First-principles data

compound	symmetry	case	functional	remark	result
BN	F-43m	vacancy of B next to interstitial H, charge 0, C3v symmetry	DFT-r2SCAN	-	bond length H-N (at the defect) 1.021 Å; distance H···N (to the nearest acceptor that the defect's H faces) 2.011 Å; net spin moment 2 μB
gas-phase dissociative ionization e⁻ + AsMe2(NHMe) → AsMe(NHMe) + CH3⁺ + 2 e⁻	-	-	PBE0-D3(BJ)//ωB97X-D3(BJ)	not checked against measurements	thermochemical threshold energy at 0 K 12.52 eV
SiH(NMe2)3 adsorbed on AlN(0001), with NH2 on three in four of the top Al atoms and NH3 on the rest	-	molecular adsorption, coverage 1.00 nm⁻²	r2SCAN+rVV10	not checked against measurements; the slab has an unscreened polarization field	adsorption energy (negative if bound) -0.63 eV
CH2CHCHCH2 adsorbed on Mo(110)	-	-	detailed balance with unit sticking on RPBE//rev-vdW-DF2	the same calculation in rev-vdW-DF2 missed its lab check on binding energies	log10 of the desorption rate constant in s⁻¹ (200 °C) 1.9; log10 of the desorption rate constant in s⁻¹ (300 °C) 4.8; log10 of the desorption rate constant in s⁻¹ (400 °C) 6.8